Computed values

r2SCAN run on Ba17MnCr12S36 in P1, (1-11) surface finished: surface energy σ = 0.64 J m⁻²
HSE06 run on In2MgGeN4 in I-42m finished: theoretical band gap = 1.98 eV
r2SCAN run on Ru3CoSr2Si4 in P-4m2 finished: crystallographic density D_x = 6.03 g/cm^3, energy relative to the most stable decomposition products = 34 meV atom⁻¹, cohesive energy E_c = 5.24 eV atom⁻¹, density of states at the Fermi energy = 0.56 per eV per atom
r2SCAN run on PtNi2Si4 in Pnma finished: crystallographic density D_x = 7.32 g/cm^3, energy relative to the most stable decomposition products = 157 meV atom⁻¹, cohesive energy E_c = 5.14 eV atom⁻¹, density of states at the Fermi energy = 0.34 per eV per atom